Calculated properties

## C₁₂H₉CdCl₂N₃ (No. 2)
r²SCAN+rVV10 results
calculated least direct gap: 2.79 eV

## CsBaAsSe₄ (No. 11)
r²SCAN+rVV10 results
calculated least direct gap: 1.16 eV

## Na₃Rh₃SnO₈ (No. 166)
HSE results
calculated least direct gap: 3.13 eV
calculated band gap with spin-orbit coupling: 3.14 eV
calculated least direct gap with spin-orbit coupling: 3.14 eV

## Ba₂MgP₂ (No. 36)
HSE results
calculated least direct gap: 1.80 eV
calculated band gap with spin-orbit coupling: 1.56 eV

## MgCrSi₂O₆ (No. 15)
HSE results
calculated least direct gap: 3.68 eV

## RbVO₂(IO₃)₂ (No. 2)
HSE results
calculated least direct gap: 4.28 eV
calculated band gap with spin-orbit coupling: 4.23 eV
calculated least direct gap with spin-orbit coupling: 4.27 eV

## K₃TbCl₆ (No. 14)
HSE results
remark: 4f levels left out
calculated least direct gap: 6.94 eV

## C₁₂H₈BrF₃N₂O₃ (No. 2)
r²SCAN+rVV10 results
calculated least direct gap: 2.42 eV

## Hg3AsI3 (Pm)
HSE results
calculated least direct gap: 1.06 eV
calculated band gap with spin-orbit coupling: 0.95 eV
calculated least direct gap with spin-orbit coupling: 0.95 eV

## half-Heusler HfCoBi
GW (G₀W₀@r²SCAN) results
calculated least direct gap: 1.85 eV
quasiparticle weight at valence top: 0.69
quasiparticle weight at conduction bottom: 0.71
calculated band gap with spin-orbit coupling: 1.20 eV
calculated least direct gap with spin-orbit coupling: 1.79 eV

## K₆I₅Br (No. 12)
HSE results
calculated least direct gap: 5.02 eV
calculated band gap with spin-orbit coupling: 4.69 eV
calculated least direct gap with spin-orbit coupling: 4.69 eV

## C₁₀H₆Cl₃NO₂S (No. 2)
HSE results
calculated least direct gap: 2.13 eV
calculated band gap with spin-orbit coupling: 2.10 eV